Simulation summary

Within derived from AMSET without the carriers' screening of phonons (r²SCAN's bands fitted to HSE06's, with spin-orbit coupling), and from the phonons' Boltzmann equation (r²SCAN), Sc₂O₃ in R3̄c is found to have a maximum p-type thermoelectric figure of merit at 600 K (κL scaled from 300 K) of 0.0416.
Within derived from AMSET without the carriers' screening of phonons (r²SCAN's bands fitted to HSE06's, with spin-orbit coupling), and from the phonons' Boltzmann equation (r²SCAN+rVV10), CdInSbTe in Pca2₁ (temperature: 600, bands: hse06, carriers: holes, doping: 19) is found to have a maximum p-type thermoelectric figure of merit at 600 K (κL scaled from 300 K) of 0.418.
Within derived from AMSET without the carriers' screening of phonons (r²SCAN's bands fitted to HSE06's, with spin-orbit coupling), and from the phonons' Boltzmann equation (r²SCAN), rhombohedral perovskite BiAlO₃ is found to have a maximum p-type thermoelectric figure of merit at 600 K (κL scaled from 300 K) of 0.115.
Within derived from AMSET without the carriers' screening of phonons (r²SCAN's bands fitted to HSE06's, with spin-orbit coupling), and from the phonons' Boltzmann equation (r²SCAN), Rh₂Sn₃S₃ in R3̄ is found to have a maximum p-type thermoelectric figure of merit at 600 K (κL scaled from 300 K) of 0.119.
Within derived from AMSET without the carriers' screening of phonons (r²SCAN's bands fitted to HSE06's, with spin-orbit coupling), and from the phonons' Boltzmann equation (r²SCAN), Cu₂InAlTeS₃ in P1 is found to have a maximum p-type thermoelectric figure of merit at 600 K (κL scaled from 300 K) of 0.334.
Within derived from AMSET without the carriers' screening of phonons (r²SCAN's bands fitted to HSE06's, with spin-orbit coupling), and from the phonons' Boltzmann equation (r²SCAN), CdInPS in R3m is found to have a maximum p-type thermoelectric figure of merit at 600 K (κL scaled from 300 K) of 0.092.
double perovskite Ba₂InSbO₆ was studied in derived from AMSET without the carriers' screening of phonons (r²SCAN's bands fitted to HSE06's, with spin-orbit coupling), and from the phonons' Boltzmann equation (r²SCAN), where its maximum p-type thermoelectric figure of merit at 600 K (κL scaled from 300 K) equals 0.111.
Within derived from AMSET without the carriers' screening of phonons (r²SCAN's bands fitted to HSE06's, with spin-orbit coupling), and from the phonons' Boltzmann equation (r²SCAN+rVV10), CdAlSbTe in R3m is found to have a maximum p-type thermoelectric figure of merit at 600 K (κL scaled from 300 K) of 0.212.
Within derived from AMSET without the carriers' screening of phonons (r²SCAN's bands fitted to HSE06's, with spin-orbit coupling), and from the phonons' Boltzmann equation (r²SCAN+rVV10), MgCd₂S₃ in Imm2 is found to have a maximum p-type thermoelectric figure of merit at 600 K (κL scaled from 300 K) of 0.17.
MgCdSn₂P₄ in I4̄ was studied in derived from AMSET without the carriers' screening of phonons (r²SCAN's bands fitted to HSE06's, with spin-orbit coupling), and from the phonons' Boltzmann equation (r²SCAN+rVV10), where its maximum p-type thermoelectric figure of merit at 600 K (κL scaled from 300 K) equals 0.264.
Within derived from AMSET without the carriers' screening of phonons (r²SCAN's bands fitted to HSE06's, with spin-orbit coupling), and from the phonons' Boltzmann equation (r²SCAN), ternary skutterudite Ge3Ir2S3 in R-3 is found to have a maximum p-type thermoelectric figure of merit at 600 K (κL scaled from 300 K) of 0.071.
Al₂SiSe in I4̄2d was studied in derived from AMSET without the carriers' screening of phonons (r²SCAN's bands fitted to HSE06's, with spin-orbit coupling), and from the phonons' Boltzmann equation (r²SCAN), where its maximum p-type thermoelectric figure of merit at 600 K (κL scaled from 300 K) equals 0.247.
Within derived from AMSET without the carriers' screening of phonons (r²SCAN's bands fitted to HSE06's, with spin-orbit coupling), and from the phonons' Boltzmann equation (r²SCAN+rVV10), chalcopyrite ZnSnP2 in I-42d is found to have a maximum p-type thermoelectric figure of merit at 600 K (κL scaled from 300 K) of 0.155.
Within derived from AMSET without the carriers' screening of phonons (r²SCAN's bands fitted to HSE06's, with spin-orbit coupling), and from the phonons' Boltzmann equation (r²SCAN), ordered ZnTe₀.₅S₀.₅ in Cm is found to have a maximum p-type thermoelectric figure of merit at 600 K (κL scaled from 300 K) of 0.128.
CuCdAlS₃ in Cm was studied in derived from AMSET without the carriers' screening of phonons (r²SCAN's bands fitted to HSE06's, with spin-orbit coupling), and from the phonons' Boltzmann equation (r²SCAN), where its maximum p-type thermoelectric figure of merit at 600 K (κL scaled from 300 K) equals 0.17.
Within derived from AMSET without the carriers' screening of phonons (r²SCAN's bands fitted to HSE06's, with spin-orbit coupling), and from the phonons' Boltzmann equation (r²SCAN+rVV10), Ba₃TaP₃O in Pnma is found to have a maximum p-type thermoelectric figure of merit at 600 K (κL scaled from 300 K) of 0.096.
Within derived from AMSET without the carriers' screening of phonons (r²SCAN's bands fitted to HSE06's, with spin-orbit coupling), and from the phonons' Boltzmann equation (r²SCAN+rVV10), MgBeSn₂P₄ in I4̄ is found to have a maximum p-type thermoelectric figure of merit at 600 K (κL scaled from 300 K) of 0.188.
Within derived from AMSET without the carriers' screening of phonons (r²SCAN's bands fitted to HSE06's, with spin-orbit coupling), and from the phonons' Boltzmann equation (r²SCAN+rVV10), AlTe in P6₃/mmc is found to have a maximum p-type thermoelectric figure of merit at 600 K (κL scaled from 300 K) of 0.081.
Li₂ZnGeTe₄ in I4̄ was studied in derived from AMSET without the carriers' screening of phonons (r²SCAN's bands fitted to HSE06's, with spin-orbit coupling), and from the phonons' Boltzmann equation (r²SCAN+rVV10), where its maximum p-type thermoelectric figure of merit at 600 K (κL scaled from 300 K) equals 0.322.
Sc₂O₂S in P6₃/mmc was studied in derived from AMSET without the carriers' screening of phonons (r²SCAN's bands fitted to HSE06's, with spin-orbit coupling), and from the phonons' Boltzmann equation (r²SCAN+rVV10), where its maximum p-type thermoelectric figure of merit at 600 K (κL scaled from 300 K) equals 0.053.
ordered Hg₀.₂₅Cd₀.₇₅Te in P4̄3m was studied in derived from AMSET without the carriers' screening of phonons (r²SCAN's bands fitted to HSE06's, with spin-orbit coupling), and from the phonons' Boltzmann equation (r²SCAN+rVV10), where its maximum p-type thermoelectric figure of merit at 600 K (κL scaled from 300 K) equals 0.721.
BaTeS3 in Pnma was studied in derived from AMSET without the carriers' screening of phonons (r²SCAN's bands fitted to HSE06's, with spin-orbit coupling), and from the phonons' Boltzmann equation (r²SCAN+rVV10), where its maximum p-type thermoelectric figure of merit at 600 K (κL scaled from 300 K) equals 0.413.
Within derived from AMSET without the carriers' screening of phonons (r²SCAN's bands fitted to HSE06's, with spin-orbit coupling), and from the phonons' Boltzmann equation (r²SCAN+rVV10), SbS₂ in P2₁ is found to have a maximum p-type thermoelectric figure of merit at 600 K (κL scaled from 300 K) of 0.325.
Within derived from AMSET without the carriers' screening of phonons (r²SCAN's bands fitted to HSE06's, with spin-orbit coupling), and from the phonons' Boltzmann equation (r²SCAN), ordered ZnSe₀.₅S₀.₅ in P4̄m2 is found to have a maximum p-type thermoelectric figure of merit at 600 K (κL scaled from 300 K) of 0.075.
Cu2InAlTe4 in I-4 was studied in derived from AMSET without the carriers' screening of phonons (r²SCAN's bands fitted to HSE06's, with spin-orbit coupling), and from the phonons' Boltzmann equation (r²SCAN+rVV10), where its maximum p-type thermoelectric figure of merit at 600 K (κL scaled from 300 K) equals 0.311.
ZrSnO₃ in R3̄ was studied in derived from AMSET without the carriers' screening of phonons (r²SCAN's bands fitted to HSE06's, with spin-orbit coupling), and from the phonons' Boltzmann equation (r²SCAN+U+rVV10), where its maximum p-type thermoelectric figure of merit at 600 K (κL scaled from 300 K) equals 0.022.
Within derived from AMSET without the carriers' screening of phonons (r²SCAN's bands fitted to HSE06's, with spin-orbit coupling), and from the phonons' Boltzmann equation (r²SCAN+rVV10), CuPt-ordered Ga₀.₅Al₀.₅As is found to have a maximum p-type thermoelectric figure of merit at 600 K (κL scaled from 300 K) of 0.085.
BaIn₂Sb₄ in Pnma was studied in derived from AMSET without the carriers' screening of phonons (r²SCAN's bands fitted to HSE06's, with spin-orbit coupling), and from the phonons' Boltzmann equation (r²SCAN+rVV10), where its maximum p-type thermoelectric figure of merit at 600 K (κL scaled from 300 K) equals 0.423.
Within derived from AMSET without the carriers' screening of phonons (r²SCAN's bands fitted to HSE06's, with spin-orbit coupling), and from the phonons' Boltzmann equation (r²SCAN), InO(OH) in Pmn2₁ is found to have a maximum p-type thermoelectric figure of merit at 600 K (κL scaled from 300 K) of 0.0301.
Within derived from AMSET without the carriers' screening of phonons (r²SCAN's bands fitted to HSE06's, with spin-orbit coupling), and from the phonons' Boltzmann equation (r²SCAN+rVV10), stannite CuZn₂InSe₄ is found to have a maximum p-type thermoelectric figure of merit at 600 K (κL scaled from 300 K) of 0.218.
Within derived from AMSET without the carriers' screening of phonons (r²SCAN's bands fitted to HSE06's, with spin-orbit coupling), and from the phonons' Boltzmann equation (r²SCAN), Be₂SnGeAs₄ in I4̄ is found to have a maximum p-type thermoelectric figure of merit at 600 K (κL scaled from 300 K) of 0.143.
Cu₂AlBSe₄ in I4̄ was studied in derived from AMSET without the carriers' screening of phonons (r²SCAN's bands fitted to HSE06's, with spin-orbit coupling), and from the phonons' Boltzmann equation (r²SCAN), where its maximum p-type thermoelectric figure of merit at 600 K (κL scaled from 300 K) equals 0.336.